DFT results

SrCu2As4 [Fddd] | HSE | calculated band gap: 0.00 eV